Calculated properties

Compound	Space group	Method	Compression modulus [GPa]
SnPN3	P21	r2SCAN	78